Calculated properties

Compound  Case  Method  Adsorbate-induced vacuum level shift relative to the adsorbate-free surface [eV]
α-cristobalite SiO2(101) with 4.9 single silanols per nm²  intact adsorbed Hf(OMe)4, coverage 0.61 per nm²  r2SCAN on r2SCAN+rVV10 geometries  -0.23